DFT results

InAlP2 (P-4m2) with Mg on 6.25% of the Al sites (6.8×10²⁰ cm⁻³), ordered alloy, periodic array of neutral dopants, at the undoped r2SCAN lattice, no spin-orbit coupling; TASK on r2SCAN geometries (remark: not checked against measurements); height of the conduction valley at 0.21 of the Γ-to-Z distance above the conduction band minimum in the pristine host: 0.108 eV; change in the conduction valley energy at 0.21 of the Γ→Z path relative to the band edge due to doping: 0.002 eV; EC,R − E_CBM (undoped host): 0.103 eV; Δ(ER − E_CBM) of the conduction valley at R on doping: -0.014 eV
InAlP₂ (P-4m2) with 3.12% of the P sites occupied by Si (6.8×10²⁰ cm⁻³), non-SOC calculation, ordered alloy host at its undoped r2SCAN lattice constants, periodic neutral impurity array; r2SCAN (remark: not checked against measurements; its carriers are neither clearly free nor bound); height of the conduction valley at 0.21 of the Γ-to-Z distance above the conduction band minimum in the pristine host: 0.133 eV; change in the conduction valley energy at 0.21 of the Γ→Z path relative to the band edge due to doping: 0.005 eV; EC,R − E_CBM (undoped host): 0.264 eV; Δ(ER − E_CBM) of the conduction valley at R on doping: 0.004 eV
InAlP₂ (P-4m2) at a substitutional Sn doping level of 1.4×10²¹/cm³ (12.5% of In positions), non-SOC calculation, ordered alloy host at its undoped r2SCAN lattice constants, periodic neutral impurity array; TASK on r2SCAN geometries (remark: not checked against measurements; its carriers are neither clearly free nor bound); height of the conduction valley at 0.21 of the Γ-to-Z distance above the conduction band minimum in the pristine host: 0.108 eV; change in the conduction valley energy at 0.21 of the Γ→Z path relative to the band edge due to doping: -0.042 eV; EC,R − E_CBM (undoped host): 0.102 eV